{"compound": "Al2SeS", "system": "ultrathin sheet", "method": "PBE+D3(BJ)", "CBM depth below vacuum [eV]": 4.0}
{"compound": "MoS2 (moly disulfide)", "system": "ultrathin sheet, two layers, turned 180°, S over S", "method": "rev-vdW-DF2", "CBM depth below vacuum [eV]": 4.4}
{"compound": "InTe (indium(II) telluride)", "system": "ultrathin sheet, two layers, parallel, Te over a hollow", "method": "HSE06@PBE", "remark": "doubtful", "CBM depth below vacuum [eV]": 3.7}
{"compound": "MoSeTe", "system": "ultrathin sheet, two layers, turned 180°, Te over Mo", "method": "HSE06@PBE", "remark": "doubtful", "CBM depth below vacuum [eV]": 4.4}
{"compound": "Bi2S3 (bismuth sulphide)", "system": "ultrathin sheet", "method": "PBE+D3(BJ)", "CBM depth below vacuum [eV]": 5.3}
{"compound": "BiSbSe3", "system": "ultrathin sheet", "method": "PBE+D3(BJ)", "remark": "doubtful", "CBM depth below vacuum [eV]": 4.9}
{"compound": "InGaSeTe", "system": "ultrathin sheet, two layers, turned 180°, Se over a hollow", "method": "PBE+D3(BJ)", "remark": "doubtful", "CBM depth below vacuum [eV]": 3.8}
{"compound": "Sb2SeTe2", "system": "ultrathin sheet", "method": "PBE+D3(BJ)", "remark": "doubtful", "CBM depth below vacuum [eV]": 4.0}
{"compound": "CdInAlS4", "system": "sheet, two layers, parallel, S over a deeper S", "method": "DFT-LDA", "remark": "doubtful", "CBM depth below vacuum [eV]": 4.5}
{"compound": "MgCl2 (anhydrous magnesium chloride)", "system": "ultrathin sheet", "method": "r2SCAN+D4", "CBM depth below vacuum [eV]": 1.6}
{"compound": "PtO2 (platinic oxide)", "system": "ultrathin sheet, two layers, turned 180°, O over a deeper O", "method": "MS2", "CBM depth below vacuum [eV]": 5.4}
{"compound": "Ga2SeS", "system": "sheet, two layers, turned 180°, Se over S", "method": "PBE+D3(BJ)", "remark": "doubtful", "CBM depth below vacuum [eV]": 4.3}
{"compound": "WSe2 (tungsten(IV) selenide)", "system": "ultrathin sheet, two layers, parallel, Se over W", "method": "r2SCAN+rVV10", "remark": "doubtful", "CBM depth below vacuum [eV]": 3.8}
{"compound": "ScSbTe3", "system": "sheet, two layers, turned 180°, Te over a deeper Te", "method": "PBE+D3(BJ)", "remark": "doubtful", "CBM depth below vacuum [eV]": 3.4}
{"compound": "InS (indium(II) sulfide)", "system": "ultrathin sheet, two layers, parallel, S over S", "method": "HSE06@PBE", "CBM depth below vacuum [eV]": 4.4}
{"compound": "Bi2Te3 (dibismuth tritelluride)", "system": "ultrathin sheet, two layers, parallel, Te over a deeper Te", "method": "DFT-LDA", "CBM depth below vacuum [eV]": 4.7}